Simulation summary

[HSE06 hybrid DFT] rhombohedral AlCrO3 [No. 161]: largest atomic spin magnetic moment = 2.939 μB